Calculated properties

Formula  Symmetry  Case  Theory  Result
CaCo4  I4/mmm  -  r²SCAN  maximum atomic magnetic moment μ_max 1.92 Bohr magnetons; saturation magnetisation μ_0M_s 1.05 T; magnitude of the spin polarization at the Fermi level 54 %; energy change from FM to the most stable non-FM ordering 76 meV per magnetic atom
Cs4HgCdSn2  P42/m  -  r2SCAN+rVV10  mean atomic volume 46 Å3/atom
Ag3CrO4  C2  -  r²SCAN  crystallographic density D_x 6.30 g/cc; energy above the convex hull of competing phases 115 meV/atom; cohesive energy E_c 3.84 eV/atom
Pt5AsSe3  Pc  (10-2) surface  r²SCAN  specific surface energy 0.7 J/m2
LiNiO2  C2/m  -  HSE06  net magnetic moment μ 0.0 μB per atom
MnTiGeO5  P-1  -  r2SCAN+U, with HSE06's ε∞  static dielectric constant 68
ScAlO3 perovskite  Pnma  -  HSE06  theoretical band-gap energy 6.6 eV
Zn2BiSb3  P21/c  -  r²SCAN  K_0 41 GPa
TlPb2LaSnSe5  R3m  -  r²SCAN  net magnetic moment μ 0.0 μB per atom
SrHg4Cd  P-6  (12-31) surface  r²SCAN  specific surface energy 0.5 J/m2
KAu2  Fd-3m  -  r²SCAN  electrical resistivity due to phonon scattering at 300 K in the direction of highest conductivity, calculated with r²SCAN 23.33 micro-ohm cm; resistivity ratio of the least conductive to the most conductive direction at the r2SCAN level 1.00; phonon-limited resistivity at 77 K from the Ziman formula (r2SCAN) 5.46 micro-ohm cm; r2SCAN relative temperature coefficient of the electron-phonon resistivity, d(ln ρ)/dT, at 300 K 0.338 % per K; Drude mean free time of electrons at 300 K from the r2SCAN functional 8.1 fs; Drude plasma frequency calculated with r2SCAN 5.08 eV
FeCoB2  I-4m2  -  r²SCAN  net magnetic moment μ 0.5 μB per atom